{"compound": "monoclinic GaMgSiAs3", "space_group": "No. 9", "method": "r²SCAN+rVV10", "K0 [GPa]": 68}
{"compound": "trigonal Ga2ZnNi3", "space_group": "No. 164", "method": "r2SCAN", "K0 [GPa]": 174}
{"compound": "tetragonal sodium zinc antimonide", "space_group": "No. 129", "method": "r2SCAN", "K0 [GPa]": 34}
{"compound": "orthorhombic GaCs2Sb2", "space_group": "No. 62", "method": "r²SCAN+rVV10", "K0 [GPa]": 17}
{"compound": "triclinic CaLaO4F", "space_group": "No. 1", "method": "r2SCAN", "K0 [GPa]": 80}
{"compound": "wurtzite magnesium monosulfide", "space_group": "No. 186", "method": "r²SCAN+rVV10", "K0 [GPa]": 61, "experimental value": "MgS (Fm-3m): bulk modulus 78.9 GPa"}
{"compound": "monoclinic B3ON2H", "space_group": "No. 8", "method": "r²SCAN+rVV10", "K0 [GPa]": 53}
{"compound": "orthorhombic Al3Mo2B2", "space_group": "No. 65", "method": "PBEsol", "K0 [GPa]": 189}
{"compound": "orthorhombic AlCr4B4", "space_group": "No. 71", "method": "r2SCAN", "K0 [GPa]": 244}
{"compound": "tetragonal Au9PdMgSc4", "space_group": "No. 79", "method": "r2SCAN", "K0 [GPa]": 125}
{"compound": "orthorhombic TaMg2N3", "space_group": "No. 36", "method": "PBEsol", "K0 [GPa]": 121}
{"compound": "tetragonal Ti9Ge7", "space_group": "No. 121", "method": "r2SCAN", "K0 [GPa]": 138}
{"compound": "Ti2Ta2PtC3", "space_group": "P63/mmc", "method": "r2SCAN", "K0 [GPa]": 260}
{"compound": "Ag3TaTe4", "space_group": "P-43m", "method": "r2SCAN", "K0 [GPa]": 20}
{"compound": "hexagonal BeCaGe", "space_group": "No. 194", "method": "r2SCAN", "K0 [GPa]": 64}
{"compound": "BiNOF6", "space_group": "P-1", "method": "r²SCAN+rVV10", "K0 [GPa]": 22}